| Formula | Symmetry | Theory | Result |
|---|---|---|---|
| VS₂F₅ | P1 | r2SCAN+U+rVV10 | maximum spin moment within an atomic sphere 0.77 Bohr magnetons |
| LaSc2NiIr2Sn3 | Amm2 | r2SCAN | Im ε_inter at ħω = 0.5 eV 51; Im ε_inter at ħω = 0.75 eV 24; Im ε_inter at ħω = 1 eV 25; Im ε_inter at ħω = 1.25 eV 27; Im ε_inter at ħω = 1.5 eV 28; Im ε_inter at ħω = 2 eV 20 |
| LaY5P6 | C2/m | r2SCAN | maximum ρλ over the transport axes 137 ×10⁻¹⁶ Ω m² |
| Ba2CaLaS4 | P2/m | r2SCAN+rVV10 | L* value 34; CIE a* 0.00; b* value -12; C* 12 |
| YHfCu₄ | P4/mmm | r2SCAN | Fermi-level DOS projected onto Y 4d orbitals (per eV per Y atom) 0.34; Fermi-level DOS projected onto Hf 5d orbitals (per eV per Hf atom) 1.09; Fermi-level DOS projected onto Cu 3d orbitals (per eV per Cu atom) 0.071 |
| C₂₂H₁₂F₈N₆NiO₂ | P-1 | r2SCAN+rVV10 | E_form -0.41 eV per atom |
| MgPd₅As₂ | C2/m | r2SCAN | avg. Bader charge (Mg) 1.62 e; avg. Bader charge (Pd) -0.30 e; avg. Bader charge (As) -0.05 e |
| La2Ga3Al5 | P-4m2 | r2SCAN | mean Bader basin volume V_Bader of La 23.7 Å³; mean Bader basin volume V_Bader of Ga 23.4 Å³; mean Bader basin volume V_Bader of Al 17.9 Å³ |
| C₁₀H₇ClN₂O₂ | P2₁ | HSE06 | computed band gap Eg 1.95 eV |
| CaIrPtGe₂ | P4/nmm | r2SCAN | electric field gradient (EFG) Vzz at calcium nuclei 0.42 ×10²¹ V/m²; (Vxx − Vyy)/Vzz at the Ca site 0.00; Ca NQCC (absolute value) 0.411 MHz; highest zero-field quadrupole resonance frequency of the Ca nuclei 0.088 MHz |
| BaAuIn | P-6m2 | r2SCAN | electronic density of states at the Fermi level N(EF) 0.61 per eV per atom |
| YNi₄Pt | Cmmm | r2SCAN | Curie temperature 307 K; mean-field ordering temperature 386 K; asymptotic Curie temperature 385 K; energy width of the spin-wave spectrum 663 meV |
| V4Fe2N | Fd-3m | r2SCAN | mean atomic volume 11.5 Å3/atom |
| ordered Hf₀.₅Zr₀.₅O₂ | I4₁/a | GW (G₀W₀@r2SCAN) | computed band gap Eg 6.43 eV |
| Ca(SCN)₂·2H₂O | Pnma | r2SCAN+rVV10 | mean Bader basin volume V_Bader of Ca 12.2 Å³; mean Bader basin volume V_Bader of C 11.3 Å³; mean Bader basin volume V_Bader of O 16.3 Å³; mean Bader basin volume V_Bader of N 21.0 Å³; mean Bader basin volume V_Bader of H 2.3 Å³; mean Bader basin volume V_Bader of S 27.7 Å³ |
| CsTl2MnCl5 | I4/mcm | r2SCAN+U+rVV10 | net magnetic moment μ 0.00 Bohr magnetons per atom |
| Zr₅CSb₃ | P6₃/mcm | r2SCAN | avg. Bader charge (Zr) 1.34 e; avg. Bader charge (C) -2.00 e; avg. Bader charge (Sb) -1.56 e |
| AuGeAs₂ | I-42d | r2SCAN | avg. Bader charge (Au) -0.24 e; avg. Bader charge (Ge) 0.45 e; avg. Bader charge (As) -0.10 e |
| ZrNiZn₂ | F-43m | r2SCAN | Im ε_inter at ħω = 0.5 eV 7.9; Im ε_inter at ħω = 0.75 eV 37; Im ε_inter at ħω = 1 eV 50; Im ε_inter at ħω = 1.25 eV 36; Im ε_inter at ħω = 1.5 eV 29; Im ε_inter at ħω = 2 eV 15 |
| La2GeSi2 | C2/m | r2SCAN | mean atomic volume 24.2 Å3/atom |
| NiAuZn | Cm | r2SCAN | Im ε_inter at ħω = 0.5 eV 59; Im ε_inter at ħω = 0.75 eV 56; Im ε_inter at ħω = 1 eV 49; Im ε_inter at ħω = 1.25 eV 31; Im ε_inter at ħω = 1.5 eV 24; Im ε_inter at ħω = 2 eV 18 |
| La₅Ge₃F | I4/mcm | r2SCAN | computed band gap Eg 0.00 eV |
| AmSiBO5 | P31 | r2SCAN | μ_Am 5.45 Bohr magnetons |
| Yb₂SiS₄ | P2₁/m | r2SCAN | electric field gradient (EFG) Vzz at silicon nuclei 0.48 ×10²¹ V/m²; (Vxx − Vyy)/Vzz at the Si site 0.64 |